Within LAK on r2SCAN geometries, an In atom (bonded to 5 O; 3.95 Å from the defect) at an O vacancy (charge +2; the missing O was bonded to 2 In and 2 Zn; nearest metals Zn at 2.3 Å, In at 2.5 Å, Zn at 3.1 Å, Ga at 3.3 Å and In at 3.3 Å) in amorphous InGaZnO4 with a low mass density of 5.24 g cm⁻³ (remark: such values missed their lab check, which had only other elements; a learned potential made the glass; the sign means little, as η is near 1) is found to have a ¹¹⁵In nuclear quadrupole coupling constant (C_Q) of 219 MHz. An In atom (with a share of the trapped electrons; neighbours O at 2.06, 2.24 and 2.25 Å; nearest metal In at 2.89 Å; 4.09 Å from the defect) at interstitial H (charge -1; as a hydroxyl; nearest metals Zn at 2.3 Å, Zn at 2.5 Å, In at 2.5 Å, In at 2.8 Å and Ga at 3.0 Å) in amorphous mixed oxide of indium, gallium and zinc in the atomic proportions 3:1:1 was studied in r2SCAN meta-GGA (remark: such values missed their lab check, which had only other elements; a learned potential made the glass; metals trap two of the electrons, and in HSE06 such forms are almost never as stable as charge +1; includes a lasting rearrangement of the glass), where its ¹¹⁵In nuclear quadrupole coupling constant (C_Q) equals -448 MHz and its EFG asymmetry parameter η equals 0.46. Within r2SCAN meta-GGA, an In atom (bonded to 6 O at 2.11 to 2.31 Å) in In2O3 (amorphous) (pristine, quenched model 4) (remark: such values missed their lab check, which had only other elements; a learned potential made the glass) is found to have a ¹¹⁵In nuclear quadrupole coupling constant (C_Q) of 143 MHz and an EFG asymmetry parameter η of 0.83. An In atom (bonded to 5 O; 3.21 Å from the defect) at an O vacancy (charge 0; the missing O was bonded to 1 In, 1 Ga and 1 Zn; nearest metals Ga at 1.5 Å, In at 1.7 Å, Zn at 2.3 Å, In at 3.2 Å and Zn at 3.4 Å) in amorphous mixed oxide of indium, gallium and zinc in the atomic proportions 4:2:3 was studied in r2SCAN meta-GGA (remark: such values missed their lab check, which had only other elements; a learned potential made the glass; the sign means little, as η is near 1), where its ¹¹⁵In nuclear quadrupole coupling constant (C_Q) equals 137 MHz and its EFG asymmetry parameter η equals 0.91. Within LAK on r2SCAN geometries, an In atom (with a share of the trapped electrons; neighbours O at 2.10, 2.15, 2.15 and 2.18 Å; nearest metal In at 2.91 Å; 1.9 Å from the defect) at an O vacancy (charge 0; the missing O was bonded to 4 In; nearest metals In at 1.9 Å, In at 2.2 Å, In at 2.6 Å, In at 2.7 Å and Zn at 3.2 Å) in amorphous mixed oxide of indium, gallium and zinc in the atomic proportions 2:1:1 (remark: such values missed their lab check, which had only other elements; a learned potential made the glass) is found to have a ¹¹⁵In nuclear quadrupole coupling constant (C_Q) of -204 MHz and an EFG asymmetry parameter η of 0.29. Within LAK on r2SCAN geometries, an In atom (neighbours O at 2.06, 2.09, 2.17 and 2.20 Å; H at 1.94 and 1.97 Å; nearest metal Zn at 3.02 Å; 1.92 Å from the defect) at an O vacancy holding two H (charge 0; as two H on metals; the missing O was bonded to 4 In; nearest metals In at 1.9 Å, In at 2.2 Å, In at 2.4 Å, In at 2.4 Å and Ga at 3.4 Å) in amorphous mixed oxide of indium, gallium and zinc in the atomic proportions 3:1:2 (remark: such values missed their lab check, which had only other elements; a learned potential made the glass) is found to have a ¹¹⁵In nuclear quadrupole coupling constant (C_Q) of 102 MHz and an EFG asymmetry parameter η of 0.78. An In atom (bonded to 5 O at 2.10 to 2.23 Å) in amorphous mixed oxide of indium, gallium and zinc in the atomic proportions 10:1:1 (pristine, quenched model 4) was studied in r2SCAN meta-GGA (remark: such values missed their lab check, which had only other elements; a learned potential made the glass), where its ¹¹⁵In nuclear quadrupole coupling constant (C_Q) equals -152 MHz and its EFG asymmetry parameter η equals 0.61. Within r2SCAN meta-GGA, an In atom (bonded to 5 O; 3.93 Å from the defect) at an O vacancy (charge +2; the missing O was bonded to 1 Ga and 3 Zn; nearest metals Ga at 1.8 Å, Zn at 2.0 Å, Zn at 2.2 Å, Zn at 2.7 Å and In at 3.6 Å) in amorphous mixed oxide of indium, gallium and zinc in the atomic proportions 2:1:2 (remark: such values missed their lab check, which had only other elements; a learned potential made the glass) is found to have a ¹¹⁵In nuclear quadrupole coupling constant (C_Q) of 114 MHz and an EFG asymmetry parameter η of 0.71. An In atom (bonded to 5 O; 3.64 Å from the defect) at interstitial H (charge +1; as a hydroxyl; nearest metals Zn at 2.4 Å, Zn at 2.5 Å, In at 2.6 Å, Zn at 2.7 Å and Zn at 3.0 Å) in amorphous In-Ga-Zn oxide (In:Ga:Zn = 1:3:2) was studied in r2SCAN meta-GGA (remark: such values missed their lab check, which had only other elements; a learned potential made the glass), where its ¹¹⁵In nuclear quadrupole coupling constant (C_Q) equals -252 MHz and its EFG asymmetry parameter η equals 0.52. An In atom (bonded to 5 O; to 6 O without the defect; 2.72 Å from the defect) at interstitial H (charge +1; as a hydroxyl; nearest metals In at 2.7 Å, In at 2.7 Å, In at 2.7 Å, Ga at 3.0 Å and In at 3.3 Å) in amorphous In-Ga oxide (In:Ga = 1:1) was studied in r2SCAN meta-GGA (remark: such values missed their lab check, which had only other elements; a learned potential made the glass), where its ¹¹⁵In nuclear quadrupole coupling constant (C_Q) equals 313 MHz and its EFG asymmetry parameter η equals 0.59. Within LAK on r2SCAN geometries, an In atom (bonded to 4 O and 1 H; to 5 O without the defect; 1.93 Å from the defect) at an O vacancy holding one H (charge -1; as H on metal; the missing O was bonded to 2 In and 1 Ga; nearest metals In at 2.0 Å, In at 2.0 Å, In at 3.4 Å, In at 3.4 Å and In at 3.5 Å) in amorphous oxide of In and Ga in the atomic ratio 3:1 (remark: such values missed their lab check, which had only other elements; a learned potential made the glass; metals trap two of the electrons, and in HSE06 such forms are almost never as stable as charge +1) is found to have a ¹¹⁵In nuclear quadrupole coupling constant (C_Q) of -108 MHz. An In atom (bonded to 6 O; to 5 O without the defect; 3.89 Å from the defect) at interstitial H (charge +1; as a hydroxyl; nearest metals Zn at 2.5 Å, In at 2.6 Å, In at 2.7 Å, In at 3.1 Å and Ga at 3.2 Å) in amorphous In-Ga-Zn oxide (In:Ga:Zn = 5:1:6) was studied in HSE06 on r2SCAN geometries (remark: such values missed their lab check, which had only other elements; a learned potential made the glass), where its ¹¹⁵In nuclear quadrupole coupling constant (C_Q) equals 273 MHz.